DFT results

With rev-vdW-DF2, we obtain for Cs6PdGe2S8 in P-1, No. 2 an atomic volume of 32.7 Å³/atom. Calculations on the (110) surface of RuRh3Al4 in Im-3m with r2SCAN yield a surface energy γ of 2.34 J m-2.